compound; symmetry; method; remark; ΔE_mix vs. Cmcm Zr3GaO and Cmcm Hf3GaO [meV per atom]
Hf3Zr3Ga2O2; Cm; SevenNet-l3i5 (machine-learned potential); doubtful: it relaxed to a cell whose proportions differ from the given one's by over 8%; 7.660
orthorhombic HfZr5Ga2O2; Amm2, No. 38; SevenNet-l3i5 (machine-learned potential); -; -8.287